Computed values

Cs2KCeBr6 in Fm-3m by r²SCAN+U → electron density-of-states effective mass 21 m_0, conduction-band effective DOS at 300 K 2.3e+21 cm⁻³, energy separation to the next conduction band of the same spin 0.00 eV, ΔE from CBM to opposite-spin CBM 0.86 eV, hole DOS mass mdh 20 m_0, hole effective density of states (Nv) at 300 K 2.3e+21 cm⁻³
MgPdCuAg in F-43m by DFT (r2SCAN) → enthalpy of formation -0.3 eV/atom
InPu2F8 in Cm by r²SCAN+U → per-atom electron population of the occupied Pu(5f) states 4.8, DOS-weighted average of E − EF over occupied Pu 5f states -2.25 eV, per-atom electron population of the occupied F(2p) states 5.5, DOS-weighted average of E − EF over occupied F 2p states -5.22 eV
Dy3InS6 in Pnnm by DFT (r2SCAN) → electron effective mass along c 0.32 m_0, electron effective mass along a 0.60 m_0, conduction-band effective mass along b 1.6 m_0